DFT results

We ran PET-OMAD-S (machine-learned potential) on LaIrSn3 (I4mm) and found that its single-crystal elastic constant C11 is 117.8 GPa, its single-crystal elastic constant C12 is 64.02 GPa, its single-crystal elastic constant C13 is 67.34 GPa, its single-crystal elastic constant C33 is 135.8 GPa and its single-crystal elastic constant C44 is -12.72 GPa.

We ran PBEsol on O substituting for N in MgTaN2 (I41/amd) (1 in 16) and found that its energy of substitution is -2.1 eV.